Computed values

When a (11-20)-oriented Ti2AlC surface (R3m, rhombohedral) (6.1 Å film) is calculated with r2SCAN, the electron work function is 3.1 eV.
When a (0 1 0)-oriented SrCuBiS3 surface (P2_1/m, monoclinic) (3.9 Å film) is calculated with PBEsol+D3(BJ), the ionization energy is 4.5 eV.
We ran r2SCAN-L on a gold substitutional on iron in FeRh2Se4 (P-1, triclinic) (1 in 4) (remark: doubtful: the moment doesn't fit the electron count, so bands are partly filled on this k-mesh) and found that its total spin magnetic moment of the cell is 3.349 Bohr magnetons and its largest local spin magnetic moment μ_spin is 3.090 Bohr magnetons.
When SrPd2P4 (I4/mmm, tetragonal) is calculated with r2SCAN+SOC, the mean atomic volume is 19 Å3/atom.
When Sr2ZrSnO6 (P2_1/c, monoclinic) is calculated with PBEsol, the bulk modulus B_0 is 158 GPa.
We ran r2SCAN+SOC on a (1 0 0)-oriented Mg3La2Pd2 surface (C2/m, monoclinic) (4.8 Å film) and found that its D(E) averaged from about 0.2 eV below to about 0.2 eV above E_F is 0.917 states/eV per atom.
We ran MVS on HfTiMo2N2 (Imma, orthorhombic) and found that its D(E) averaged from about 0.4 eV below to about 0.4 eV above E_F is 0.466 states/eV per atom.
We ran HSE06 on Sr3PbTe4 (P4/mmm, tetragonal) and found that its calculated largest E_g near the Fermi energy is 1.857 eV and its calculated HOMO-LUMO gap is 1.857 eV.
When CoNi3Mn4 (Im-3m) is calculated with PET-OMat-S (machine-learned potential), the bulk modulus B_0 is 164 GPa.
We ran vdW-DF on a neutral barium self-interstitial in BaScAsO5 (C2/c, monoclinic) (32-atom cell, from the pure elements) (remark: doubtful: it includes the strain energy of another functional's geometry) and found that its E_form is 0.6 eV.
We ran PET-OMAD-S+D3(BJ) (machine-learned potential) on HfSnS4 (Pmc21) and found that its VRH shear modulus G is 27.28 GPa, its Hill Young's modulus E_H is 68.36 GPa and its Poisson's ratio from the Hill-averaged bulk and shear moduli is 0.253.
When neutral titanium on the rhodium site (next to 4 Mg, 6 Rh and 4 Ti) in MgTi2Rh3 (P4/mmm, tetragonal) (24-atom cell) is calculated with r2SCAN, the mean outward NN displacement Δr around the defect is 0.017 angstrom and the displacement d_max of the most displaced host atom is 0.073 angstrom.
When a neutral magnesium vacancy in MgRhCu2 (P4/mmm, tetragonal) (32-atom cell, from the pure elements) is calculated with optPBE-vdW (remark: doubtful: it includes the strain energy of another functional's geometry), the E_form is 2.3 eV.
When a neutral rhodium vacancy (5-fold site) in Sr2Rh3PdGe4 (P-4m2, tetragonal) (30-atom cell, from the pure elements) is calculated with BEEF-vdW (remark: doubtful: it includes the strain energy of another functional's geometry), the E_form is 1.3 eV.
We ran optB88-vdW on a neutral Co interstitial in MoCo3Si5 (I-4m2) (36-atom cell, from the pure elements) (remark: doubtful: it includes the strain energy of another functional's geometry) and found that its E_form is 0.0 eV.
We ran r2SCAN on a germanium substitutional on arsenic (site 2 of 5) in Ga2Al4As5Sb (Cm, monoclinic) (1 in 15) and found that its unit cell dimension a is 13.56 angstrom, its lattice constant b is 4.037 angstrom, its lattice constant c is 11.59 angstrom, its average distance from the dopant site to its 4 nearest neighbors is 2.423 angstrom and its lattice volume change on a per-atom basis is 0.074 %.